DFT results

- Ti6N5 in C2/m: r2SCAN smallest commensurate supercell area on AlN(0001) with strain ≤ 2% 159 Å², lattice mismatch strain with the AlN(0001) substrate at the best simple match 4.0 %
- Ti$_{8}$W$_{7}$ in P4$_{2}$/mnm, #136: r2SCAN smallest commensurate supercell area on AlN(0001) with strain ≤ 2% 217 Å²